Simulation summary

- dissociative electron attachment to gas-phase GeH₂Cl₂ yielding GeH₂Cl⁻ + Cl: B2GP-PLYP-D3(BJ)//ωB97X-D3(BJ) (remark: not checked against measurements) thermochemical onset at 0 K 1.81 eV